Computed values

HSE06 gives K3Cu2AgC6 (C2/m) (remark: doubtful: it includes the strain energy of another functional's geometry) an energy relative to the composition-weighted average of KCuC2 and KAgC2 in their P4/mmm forms of 0.621 meV atom⁻¹.